Computed values

[r²SCAN] Ba4GaSbO8 in Cmmm, No. 65, evaluated at temperature T = 300 K: lattice thermal conductivity within one 100 nm grain (a) = 2.9 W/(m K), lattice thermal conductivity within one 100 nm grain (b) = 2.1 W/(m K), lattice thermal conductivity within one 100 nm grain (c) = 2.9 W/(m K)
[r²SCAN] Zn3MnSe4 in I-42m, No. 121, evaluated at temperature T = 600 K: lattice thermal conductivity within one 100 nm grain (a) = 3.3 W/(m K), lattice thermal conductivity within one 100 nm grain (b) = 3.3 W/(m K), lattice thermal conductivity within one 100 nm grain (c) = 3.2 W/(m K)
[r²SCAN] YCuHfS4 in Imma, at 300 K: lattice thermal conductivity within one 100 nm grain (a) = 1.8 W/(m K), lattice thermal conductivity within one 100 nm grain (b) = 1.4 W/(m K), lattice thermal conductivity within one 100 nm grain (c) = 1.3 W/(m K)
[r²SCAN] BaZnPF in P4/nmm, No. 129, evaluated at temperature T = 300 K: lattice thermal conductivity within one 100 nm grain (a) = 3.8 W/(m K), lattice thermal conductivity within one 100 nm grain (b) = 3.8 W/(m K), lattice thermal conductivity within one 100 nm grain (c) = 2.1 W/(m K)